First-principles data

Compound; Space group; Method; Bulk modulus [GPa]
BaGa4Sr5; C2/m; r2SCAN; 23.7
MgNbZr2; P4/mmm; r2SCAN; 75.1